DFT results

- YRu3P4 (P21/m), no spin: r2SCAN+rVV10 theoretical density 6.80 g cm⁻³, E_coh 5.60 eV atom⁻¹, D(E_F) 0.343 per eV per atom
- LaAuS (R-3m): r2SCAN+rVV10 theoretical density 7.97 g cm⁻³, ΔE vs. competing phases 134 meV atom⁻¹, E_coh 5.32 eV atom⁻¹, D(E_F) 0.33 per eV per atom
- BiPd2ZrS6 (P-3m1): r2SCAN+rVV10 theoretical density 5.45 g cm⁻³, ΔE vs. competing phases 192 meV atom⁻¹, E_coh 4.25 eV atom⁻¹, D(E_F) 0.55 per eV per atom
- CuPtS2 (P-4m2): r2SCAN+rVV10 theoretical density 7.56 g cm⁻³, ΔE vs. competing phases 15 meV atom⁻¹, E_coh 4.49 eV atom⁻¹, D(E_F) 0.38 per eV per atom